With r2SCAN, we obtain for monoclinic Zr5TiCo6 in C2/m (remark: metallic, and in good metals electrons carry most of the heat) a bulk over shear modulus of 2.46, a longitudinal sound speed of 5.27 km/s, a transverse sound speed of 2.71 km/s, a mean sound speed of 3.03 km/s, a Debye temperature of 360 K and a minimum lattice thermal conductivity of 0.95 W/(m K).

Calculations on monoclinic Ba2AcUO6 in P2_1/c with HSE06 yield a calculated least direct gap of 3.89 eV.

With r2SCAN, we obtain for orthorhombic FeNiSi in Pnma (remark: metallic, and in good metals electrons carry most of the heat) a bulk over shear modulus of 2.03, a longitudinal sound speed of 6.43 km/s, a transverse sound speed of 3.51 km/s, a mean sound speed of 3.91 km/s, a Debye temperature of 518 K and a minimum lattice thermal conductivity of 1.5 W/(m K).

Calculations on tetragonal Sr2Au3ZnAl4 in P-4m2 with r2SCAN yield a formation energy of -0.61 eV per atom.

With r2SCAN, we obtain for CrCoNiRh in Pmmm a quadrupole coupling size (Co) of 19.4 MHz, a highest NQR line (Co) of 4.11 MHz, a field gradient Vzz (Ni) of -2.35 ×10²¹ V/m², a field gradient's asymmetry (Ni) of 0.94, a quadrupole coupling size (Ni) of 9.22 MHz and a highest NQR line (Ni) of 5.24 MHz.

With r2SCAN+U shifted to the HSE06 gap, we obtain for triclinic Mg2SnVO6 in P1 a refractive index at 589 nm (at 48° from c) of 2.04, a refractive index at 589 nm (at 21° from b) of 2.07 and a refractive index at 589 nm (at 23° from a) of 2.14.

With r2SCAN, we obtain for monoclinic Ca2Mg3Au2Ga in Cm a field gradient Vzz (Ga) of -1.89 ×10²¹ V/m², a field gradient's asymmetry (Ga) of 0.87, a quadrupole coupling size (Ga) of 7.83 MHz and a highest NQR line (Ga) of 4.39 MHz.

With r2SCAN+U, we obtain for Rb2NaNpBr6 in P21/c a formation energy of -1.98 eV per atom.

With r2SCAN, we obtain for Ca2Pd6P3 in P-62m a field gradient Vzz (Ca) of 1.30 ×10²¹ V/m², a field gradient's asymmetry (Ca) of 0.00, a quadrupole coupling size (Ca) of 1.29 MHz, a highest NQR line (Ca) of 0.275 MHz, a field gradient Vzz (P) of 0.63 ×10²¹ V/m² and a field gradient's asymmetry (P) of 0.26.

Calculations on cubic MnPd2As in Fm-3m with r2SCAN (remark: elastically unstable) yield a density of 9.30 g/cm³.

Calculations on monoclinic Tl2(OH)Br in P2_1/m with r2SCAN+rVV10 yield a formation energy of -0.90 eV per atom.

With r2SCAN, we obtain for tetragonal SrCaAg in I4mm a colour CIELAB (L*) of 87, a colour CIELAB (a*) of 0.00, a colour CIELAB (b*) of 19 and a colour CIELAB (C*) of 19.

With r2SCAN, we obtain for tetragonal Cu4FeSe4 in I-42m a log moment slope with log volume of 0.10 and a hydrostatic bulk modulus of 70.5 GPa.

With r2SCAN, we obtain for orthorhombic calcium zirconate in Pnma a hole mass (along a) of 1.2 m_e, a hole mass (along b) of 2.6 m_e and a hole mass (along c) of 3.0 m_e.

Calculations on monoclinic Rb3K3CrCl8 in C2/m with r2SCAN+U+rVV10 yield an energy above hull of 45 meV/atom and a density of 2.38 g/cm³.

Calculations on orthorhombic CeAmS3 in Pnma with r2SCAN yield an electrons per atom (filled shells, S 3p) of 4.5 and a band centre from the Fermi level (filled shells, S 3p) of -2.89 eV.